{"formula": "orthorhombic PdNiB", "sg": "Pmn2_1", "case": "(100) facet, thickness t = 6.1 Å", "xc": "DFT (PBE)", "mean distance to the nearest neighbour [Å]": 1.983, "distance between the film's outermost nuclei [Å]": 4.715, "shortest distance between two atoms [Å]": 1.921}
{"formula": "rhombohedral VTaC2", "sg": "R-3m", "case": "(11-20) facet, thickness t = 4.6 Å", "xc": "DFT (PBE)", "mean distance to the nearest neighbour [Å]": 2.085, "distance between the film's outermost nuclei [Å]": 3.128, "shortest distance between two atoms [Å]": 1.994}
{"formula": "orthorhombic TiNbSi4", "sg": "Amm2", "case": "(010) facet, thickness t = 7.0 Å", "xc": "DFT (PBEsol)", "mean distance to the nearest neighbour [Å]": 2.466, "distance between the film's outermost nuclei [Å]": 5.747, "shortest distance between two atoms [Å]": 2.370}
{"formula": "NbWSe4", "sg": "Cm", "case": "sheet, 2 layers", "xc": "PBE+D3(BJ)", "mean distance to the nearest neighbour [Å]": 2.546, "height between the outermost atoms [Å]": 9.718, "mean spacing of the layers [Å]": 6.260}
{"formula": "CuPt-ordered In2SbAs", "sg": "R3m", "case": "(11-20) surface, 6.8 Å film", "xc": "DFT (PBE)", "mean distance to the nearest neighbour [Å]": 2.722, "distance between the film's outermost nuclei [Å]": 5.266, "shortest distance between two atoms [Å]": 2.651}
{"formula": "trigonal SnPb2SeTe2", "sg": "P-3m1", "case": "(10-10) facet, thickness t = 3.8 Å", "xc": "DFT (PBEsol)", "mean distance to the nearest neighbour [Å]": 2.905, "distance between the film's outermost nuclei [Å]": 2.180, "shortest distance between two atoms [Å]": 2.861}
{"formula": "ZrCo6Ge6", "sg": "P6/mmm", "case": "(10-11) surface, 11.5 Å film", "xc": "DFT (PBE)", "mean distance to the nearest neighbour [Å]": 2.423, "distance between the film's outermost nuclei [Å]": 10.37, "shortest distance between two atoms [Å]": 2.311}
{"formula": "orthorhombic VCoSi", "sg": "Pnma", "case": "(100) facet, thickness t = 11.8 Å", "xc": "DFT (PBEsol)", "mean distance to the nearest neighbour [Å]": 2.306, "distance between the film's outermost nuclei [Å]": 11.56, "shortest distance between two atoms [Å]": 2.207}
{"formula": "monoclinic Cu4Al3", "sg": "C2/m", "case": "(100) facet, thickness t = 4.2 Å", "xc": "DFT (PBEsol)", "mean distance to the nearest neighbour [Å]": 2.459, "distance between the film's outermost nuclei [Å]": 3.097, "shortest distance between two atoms [Å]": 2.451}
{"formula": "L10 NiPt", "case": "(110) facet, thickness t = 15.4 Å", "xc": "DFT (PBE)", "mean distance to the nearest neighbour [Å]": 2.617, "distance between the film's outermost nuclei [Å]": 13.40, "shortest distance between two atoms [Å]": 2.576}
{"formula": "NaLaOSe", "sg": "R3m", "case": "(11-20) surface, 8.0 Å film", "xc": "DFT (PBE)", "mean distance to the nearest neighbour [Å]": 2.375, "distance between the film's outermost nuclei [Å]": 7.070, "shortest distance between two atoms [Å]": 2.174}
{"formula": "orthorhombic InGaSTe", "sg": "Pmn2_1", "case": "(100) facet, thickness t = 6.1 Å", "xc": "DFT (PBEsol)", "mean distance to the nearest neighbour [Å]": 2.517, "distance between the film's outermost nuclei [Å]": 4.517, "shortest distance between two atoms [Å]": 2.376}
{"formula": "trigonal CaCd2P2", "sg": "P-3m1", "case": "(11-20) facet, thickness t = 8.5 Å", "xc": "r2SCAN meta-GGA", "mean distance to the nearest neighbour [Å]": 2.659, "distance between the film's outermost nuclei [Å]": 6.629, "shortest distance between two atoms [Å]": 2.589}
{"formula": "cubic YB6", "sg": "Pm-3m", "case": "(111) facet, thickness t = 9.3 Å", "xc": "DFT-LDA", "mean distance to the nearest neighbour [Å]": 1.777, "distance between the film's outermost nuclei [Å]": 7.716, "shortest distance between two atoms [Å]": 1.593}
{"formula": "GaAl2P3", "case": "(010) film, about 12 Å thick ({110} on the underlying cubic axes), with Sb for the outermost P", "xc": "DFT (PBEsol)", "mean distance to the nearest neighbour [Å]": 2.384, "height between the outermost atoms [Å]": 10.89, "distance from a replaced site to the nearest atom of the rest of the film [Å]": 2.562}
{"formula": "orthorhombic PtNi3Al4", "sg": "Cmmm", "case": "(100) facet, thickness t = 5.8 Å", "xc": "DFT (PBEsol)", "mean distance to the nearest neighbour [Å]": 2.417, "distance between the film's outermost nuclei [Å]": 5.353, "shortest distance between two atoms [Å]": 2.378}
{"formula": "tetragonal Li2PtF6", "sg": "P4_2/mnm", "case": "(001) facet, thickness t = 18.3 Å", "xc": "DFT (PBEsol)", "mean distance to the nearest neighbour [Å]": 1.948, "distance between the film's outermost nuclei [Å]": 16.73, "shortest distance between two atoms [Å]": 1.876}
{"formula": "zinc-blende BeTe", "case": "(110) facet, thickness t = 7.9 Å", "xc": "DFT (PBEsol)", "mean distance to the nearest neighbour [Å]": 2.385, "distance between the film's outermost nuclei [Å]": 6.312, "shortest distance between two atoms [Å]": 2.367}
{"formula": "trigonal ordered In0.5Ga0.5N", "sg": "P3m1", "case": "(11-20) facet, thickness t = 5.0 Å", "xc": "DFT (PBEsol)", "mean distance to the nearest neighbour [Å]": 1.939, "distance between the film's outermost nuclei [Å]": 3.606, "shortest distance between two atoms [Å]": 1.848}
{"formula": "monoclinic ZrSnS4", "sg": "P2/m", "case": "2D sheet, 1 ML", "xc": "r2SCAN+D3(BJ)", "mean distance to the nearest neighbour [Å]": 2.557, "height between the outermost atoms [Å]": 2.917, "lattice constant a [Å]": 3.657, "lattice constant b [Å]": 6.412}
{"formula": "monoclinic ordered W0.5Mo0.5Si2", "sg": "C2/m", "case": "(100) facet, thickness t = 3.9 Å", "xc": "DFT (PBEsol)", "mean distance to the nearest neighbour [Å]": 2.491, "distance between the film's outermost nuclei [Å]": 2.451, "shortest distance between two atoms [Å]": 2.451}
{"formula": "trigonal Cu2Al3", "sg": "P-3m1", "case": "(10-10) facet, thickness t = 3.6 Å", "xc": "DFT (PBE)", "mean distance to the nearest neighbour [Å]": 2.513, "distance between the film's outermost nuclei [Å]": 2.386, "shortest distance between two atoms [Å]": 2.512}
{"formula": "IrO2", "case": "(100) surface slab, approx. thickness 11 Å, S instead of the outermost O", "xc": "DFT (PBEsol)", "mean distance to the nearest neighbour [Å]": 1.994, "height between the outermost atoms [Å]": 11.81, "distance from a replaced site to the nearest atom of the rest of the film [Å]": 2.168}
{"formula": "orthorhombic CaZnF4", "sg": "Cmmm", "case": "(010) facet, thickness t = 3.5 Å", "xc": "DFT (PBEsol)", "mean distance to the nearest neighbour [Å]": 2.095, "distance between the film's outermost nuclei [Å]": 2.449, "shortest distance between two atoms [Å]": 2.074}
{"formula": "TiPtSi2", "sg": "Pmn21", "case": "(100) surface, 7.1 Å film", "xc": "DFT (PBE)", "mean distance to the nearest neighbour [Å]": 2.427, "distance between the film's outermost nuclei [Å]": 5.623, "shortest distance between two atoms [Å]": 2.373}
{"formula": "orthorhombic ordered W0.6Mo0.4", "sg": "Fmmm", "case": "(010) facet, thickness t = 8.9 Å", "xc": "r2SCAN meta-GGA", "mean distance to the nearest neighbour [Å]": 2.672, "distance between the film's outermost nuclei [Å]": 6.583, "shortest distance between two atoms [Å]": 2.665}
{"formula": "orthorhombic HgZn2S2Se", "sg": "Imm2", "case": "(100) facet, thickness t = 7.9 Å", "xc": "DFT (PBEsol)", "mean distance to the nearest neighbour [Å]": 2.336, "distance between the film's outermost nuclei [Å]": 6.605, "shortest distance between two atoms [Å]": 2.256}
{"formula": "orthorhombic Hf2NbTi2C5", "sg": "Imm2", "case": "(010) facet, thickness t = 6.7 Å", "xc": "DFT (PBEsol)", "mean distance to the nearest neighbour [Å]": 2.167, "distance between the film's outermost nuclei [Å]": 4.598, "shortest distance between two atoms [Å]": 2.073}
{"formula": "2H-GaSb", "case": "(11-20) facet, thickness t = 6.5 Å", "xc": "DFT (PBEsol)", "mean distance to the nearest neighbour [Å]": 2.635, "distance between the film's outermost nuclei [Å]": 4.794, "shortest distance between two atoms [Å]": 2.618}
{"formula": "monoclinic ordered TiGe0.5Si1.5", "sg": "P2/c", "case": "(001) facet, thickness t = 6.4 Å", "xc": "DFT (PBEsol)", "mean distance to the nearest neighbour [Å]": 2.556, "distance between the film's outermost nuclei [Å]": 4.509, "shortest distance between two atoms [Å]": 2.493}
{"formula": "trigonal Ge2SbBiS5", "sg": "P3m1", "case": "2D sheet, 1 ML", "xc": "rev-vdW-DF2", "mean distance to the nearest neighbour [Å]": 2.709, "height between the outermost atoms [Å]": 12.88, "lattice constant a [Å]": 3.906}
{"formula": "hexagonal ordered Hf0.5Zr0.5N", "sg": "P-6m2", "case": "(11-20) facet, thickness t = 4.8 Å", "xc": "DFT (PBE)", "mean distance to the nearest neighbour [Å]": 2.116, "distance between the film's outermost nuclei [Å]": 3.059, "shortest distance between two atoms [Å]": 2.058}